{"formula": "amorphous InGaZnO4 generated with a cooling rate of 270 K/ps", "case": "O atom (bonded to 1 In and 2 Ga; 2.46 Å from the defect) at an O vacancy holding one H (charge -1; as H on metal; the missing O was bonded to 2 In and 1 Ga; nearest metals Zn at 1.5 Å, In at 1.9 Å, Zn at 2.1 Å, Zn at 2.6 Å and Ga at 3.0 Å)", "xc": "DFT-r2SCAN", "remark": "such values missed their lab check; a learned potential made the glass; metals trap two of the electrons, and in HSE06 such forms are almost never as stable as charge +1; includes a lasting rearrangement of the glass", "¹⁷O quadrupole coupling C_Q (eQV_zz/h) [MHz]": 4.63, "electric field gradient asymmetry parameter": 0.65}
{"formula": "amorphous multicomponent oxide with In, Ga and Zn cations in a mole ratio of 2:1:1", "case": "O atom (bonded to 2 In and 1 Ga; 3.50 Å from the defect) at an O vacancy (charge +2; the missing O was bonded to 2 In and 1 Zn; nearest metals In at 2.2 Å, Zn at 2.4 Å, In at 2.4 Å, In at 3.1 Å and Zn at 3.2 Å)", "xc": "DFT-r2SCAN", "remark": "such values missed their lab check; a learned potential made the glass", "¹⁷O quadrupole coupling C_Q (eQV_zz/h) [MHz]": 5.72, "electric field gradient asymmetry parameter": 0.39}
{"formula": "amorphous multicomponent oxide with In, Ga and Zn cations in a mole ratio of 2:1:2", "case": "O atom (bonded to 2 In and 2 Zn at 1.96 to 2.25 Å), melt-quench model no. 1, without defects", "xc": "HSE06 on r2SCAN geometries", "remark": "such values missed their lab check; a learned potential made the glass", "¹⁷O quadrupole coupling C_Q (eQV_zz/h) [MHz]": -3.02}
{"formula": "amorphous ternary oxide containing gallium and zinc in a mole ratio of 1 to 5", "case": "O atom (bonded to 2 Ga and 1 Zn; 3.46 Å from the defect) at interstitial H (charge -1; as H on metal; nearest metals Ga at 1.6 Å, Zn at 2.0 Å, Zn at 2.8 Å, Zn at 2.9 Å and Zn at 3.1 Å)", "xc": "HSE06 on r2SCAN geometries", "remark": "such values missed their lab check; a learned potential made the glass; usually not the lowest form at this charge; includes a lasting rearrangement of the glass", "¹⁷O quadrupole coupling C_Q (eQV_zz/h) [MHz]": 5.61}
{"formula": "amorphous In-Ga-Zn oxide (In:Ga:Zn = 3:1:2)", "case": "O atom (bonded to 3 In and 1 Zn; 3.19 Å from the defect) at an O vacancy holding one H (charge -1; as H on metal; the missing O was bonded to 3 In and 1 Zn; nearest metals In at 1.7 Å, In at 2.1 Å, In at 2.5 Å, In at 2.7 Å and Zn at 3.7 Å)", "xc": "HSE06 on r2SCAN geometries", "remark": "such values missed their lab check; a learned potential made the glass; it may ionize in a larger cell; metals trap two of the electrons, and in HSE06 such forms are almost never as stable as charge +1", "¹⁷O quadrupole coupling C_Q (eQV_zz/h) [MHz]": 2.44}
{"formula": "amorphous multicomponent oxide with In, Ga and Zn cations in a mole ratio of 1:1:4", "case": "O atom (bonded to 2 In and 2 Zn; to 3 In and 1 Zn without the defect; 2.99 Å from the defect) at an O vacancy holding one H (charge +1; as H on metal; the missing O was bonded to 4 Zn; nearest metals Zn at 2.1 Å, Zn at 2.3 Å, Zn at 2.4 Å, Zn at 2.6 Å and Zn at 3.3 Å)", "xc": "DFT-r2SCAN", "remark": "such values missed their lab check; a learned potential made the glass; includes a lasting rearrangement of the glass", "¹⁷O quadrupole coupling C_Q (eQV_zz/h) [MHz]": -2.06, "electric field gradient asymmetry parameter": 0.77}
{"formula": "amorphous In-Ga-Zn oxide (In:Ga:Zn = 5:1:3)", "case": "O atom (bonded to 1 Ga and 2 Zn; 2.45 Å from the defect) at interstitial H (charge +1; as a hydroxyl; nearest metals Zn at 2.6 Å, In at 2.8 Å, Zn at 2.8 Å, In at 2.9 Å and Ga at 3.0 Å)", "xc": "LAK on r2SCAN geometries", "remark": "such values missed their lab check; a learned potential made the glass; includes a lasting rearrangement of the glass", "¹⁷O quadrupole coupling C_Q (eQV_zz/h) [MHz]": 4.40}
{"formula": "amorphous multicomponent oxide with In, Ga and Zn cations in a mole ratio of 2:1:3", "case": "O atom (bonded to 2 In, 1 Ga and 1 Zn; 3.12 Å from the defect) at interstitial H (charge +1; as a hydroxyl; nearest metals Ga at 2.4 Å, In at 2.6 Å, In at 2.7 Å, In at 2.8 Å and In at 3.1 Å)", "xc": "HSE06 on r2SCAN geometries", "remark": "such values missed their lab check; a learned potential made the glass", "¹⁷O quadrupole coupling C_Q (eQV_zz/h) [MHz]": -3.18}
{"formula": "amorphous multicomponent oxide with In, Ga and Zn cations in a mole ratio of 1:1:2", "case": "O atom (bonded to 1 In, 1 Ga and 1 Zn; 3.05 Å from the defect) at interstitial H (charge -1; as a hydroxyl; nearest metals In at 2.5 Å, In at 2.6 Å, Zn at 2.6 Å, Zn at 2.8 Å and In at 2.9 Å)", "xc": "HSE06 on r2SCAN geometries", "remark": "such values missed their lab check; a learned potential made the glass; metals trap two of the electrons, and in HSE06 such forms are almost never as stable as charge +1", "¹⁷O quadrupole coupling C_Q (eQV_zz/h) [MHz]": 4.39}
{"formula": "amorphous multicomponent oxide with In, Ga and Zn cations in a mole ratio of 2:2:1", "case": "O atom (bonded to 2 In and 2 Ga at 1.80 to 2.29 Å), melt-quench model no. 4, without defects", "xc": "r2SCAN with semicore states", "remark": "such values missed their lab check; a learned potential made the glass", "¹⁷O quadrupole coupling C_Q (eQV_zz/h) [MHz]": -3.70}
{"formula": "amorphous Ga2O3", "case": "O atom (of a hydroxyl; neighbours Ga at 1.97 Å (which has 5 O), Ga at 2.14 Å (5 O), Ga at 2.16 Å (4 O); H at 1.001 Å; 1.0 Å from the defect) at interstitial H (charge -1; as a hydroxyl; nearest metals Ga at 2.6 Å, Ga at 2.6 Å, Ga at 2.8 Å, Ga at 2.8 Å and Ga at 2.9 Å)", "xc": "HSE06 on r2SCAN geometries", "remark": "such values missed their lab check; a learned potential made the glass; metals trap two of the electrons, and in HSE06 such forms are almost never as stable as charge +1; the sign means little, as η is near 1", "¹⁷O quadrupole coupling C_Q (eQV_zz/h) [MHz]": 3.87, "electric field gradient asymmetry parameter": 1}
{"formula": "amorphous In-Zn oxide (In:Zn = 2:1)", "case": "O atom (bonded to 3 In and 1 Zn; 3.72 Å from the defect) at interstitial H (charge -1; as a hydroxyl; nearest metals In at 2.5 Å, In at 2.8 Å, In at 2.8 Å, In at 3.1 Å and In at 3.4 Å)", "xc": "HSE06 on r2SCAN geometries", "remark": "such values missed their lab check; a learned potential made the glass; metals trap two of the electrons, and in HSE06 such forms are almost never as stable as charge +1; includes a lasting rearrangement of the glass; the sign means little, as η is near 1", "¹⁷O quadrupole coupling C_Q (eQV_zz/h) [MHz]": -2.52}